Computed values

When the dissociation of adsorbed SiClCH3 into adsorbed CH3 and SiCl on the Si-terminated C54 TiSi2(111) surface is calculated with rev-vdW-DF2 (remark: not checked against measurements), the ΔrE for separately adsorbed species is 0.40 eV.
We ran PBEsol ΔSCF on r2SCAN+rVV10 geometries on a Cl atom (bonded to Ta of the surface; Cl-surface Ta 2.35 Å) of reacted Cl2 (split into 2 × Cl (on Ta)) on bare cubic TaN(100), distorted (coverage 0.65 per nm²) (remark: its lab check passed, but had no case like this; the thin slab distorts; the surface is metastable, as it has a lower form; the slab is probably too thin, so it may be 0.4 eV off; other products may be lower) and found that its binding energy Eb of the chlorine 2p3/2 level with respect to the Fermi energy after calibration to one experimental line is 198.99 eV.
We ran HSE06 on r2SCAN+rVV10 geometries on the 180° (100) wall between ferroelectric domains of Pca21 orthorhombic HfO2 (with the tetragonal pattern kept and the polar layers shifted by half a cell) (remark: not checked against measurements) and found that its theoretical energy band gap (of a single domain, on the supercell's k-mesh) is 6.1 eV, its theoretical energy band gap (with the walls, on the supercell's k-mesh) is 6.1 eV, its VBM energy measured from the VBM of a single domain is 0.01 eV and its conduction band offset relative to a single domain is 0.00 eV.
When Si at the O position in ordered Hf0.5Zr0.5O2 in P-1 (ordered alloy, Wyckoff position 2i with 1 Hf, 2 Zr and 1 O neighbors at an average distance of 2.20 Å, chemical potentials of the pure elements) is calculated with rev-vdW-DF2 with HSE06 band edges (remark: an unsure finite-size correction; not checked against measurements), the midgap formation energy is 5.95 eV and the energetically most favorable charge state, Fermi level halfway between VBM and CBM is 4 e.
When Ni2ZrAl in Fm-3m is calculated with DFT (r2SCAN) (remark: not checked against measurements; the lattice has imaginary phonons at 295 K in one or more functionals), the ρ₀λ figure of merit in the constant-mean-free-path approximation is 9.51 ×10⁻¹⁶ Ω m².
When one CO molecule in hydrogenated amorphous silicon carbon nitride (SiCN:H) with 39 at.% H (model composition Si36N22C28H54) (migration bottleneck in a single cell, within a ring of 13 Si, 10 C and 3 N, nearest atom of the unperturbed glass 1.81 Å from the center, O–H the shortest contact at 2.27 Å) is calculated with r2SCAN+rVV10 (remark: the glass is a bond-switching model; for the intact gas, which may also react with the glass), the hop distance over the barrier is 5.7 Å, the maximum net host-atom displacement Δr_max for the jump is 0.2 Å, the barrier height of that single hop above the higher of its two minima, at coarser numerical settings is 0.54 eV and the ΔE‡ for that one hop from the deeper to the shallower site (coarser settings) is 0.69 eV.
We ran ωB97X-D3(BJ) on gaseous VOCl2⁻ (triplet, anion of: dichlorooxovanadium) and found that its Hirshfeld charge on V is 0.24 e, its Hirshfeld charge on O is -0.46 e, its Hirshfeld (stockholder) charge of each Cl atom is -0.39 e, its net Hirshfeld spin population at the V site is 2.02, its net Hirshfeld spin population at the O site is -0.11 and its spin population (Hirshfeld) of each chlorine atom is 0.04.
When an O interstitial defect in Mo3Si (molybdenum silicide) in Pm-3n (alternative low-energy configuration, O coordinated to 1 Si and 3 Mo, 1.25 Å from the closest Si site of the defect-free lattice) is calculated with DFT (r2SCAN), the smallest ħω of the three localized O modes in a rigid host lattice is 55 meV, the energy quantum of the second-highest of the three localised oxygen vibrations with the host held fixed is 55 meV and the energy of the highest of the three local vibrational modes of O in a frozen host lattice is 87 meV.
We ran ωB97X-D3(BJ) on gaseous Si2Br6 (name: hexabromodisilane) and found that its ZPE is 0.261 eV, its minimum harmonic frequency ω_min is 17 cm⁻¹ and its highest harmonic vibrational frequency is 601 cm⁻¹.
When Rh(acac)(CO)2 adsorbed on Rh(111) precovered with 23.5 B per nm² (1.57 nm² cell, acac: acetylacetonate) is calculated with rev-vdW-DF2 (remark: the surface itself rearranges; the layer has a lower arrangement that the search missed; the search may have missed a lower arrangement of the layer), the q_ads (Bader) is -2.74 e, the ΔΦ_ads is -0.72 eV and the largest harmonic frequency of the adsorbed species is 3062 cm⁻¹.
We ran r2SCAN with HSE06 band edges on Ta at the Cd position in zinc blende CdS (remark: spin-orbit coupling matters here, and is left out; less sure for a partly filled d or f shell) and found that its double donor level (+/2+) above Ev is 1.49 eV and its double donor level (+/2+) below Ec is 0.61 eV.
When a C atom (bonded to 3 H and N; one of 3 alike) of intact adsorbed AlH3(NMe3) on Ru(0001)-(2×2) with 0.25 ML of O in hcp sites (areal coverage of 0.99 per square nanometer) is calculated with PBEsol ΔSCF on r2SCAN+rVV10 geometries (remark: its lab check passed, but had no case like this; at best metastable, as a reacted form is lower; the hole is probably overscreened in this small cell), the binding energy Eb of the carbon 1s level with respect to the Fermi energy after calibration to one experimental line is 285.69 eV.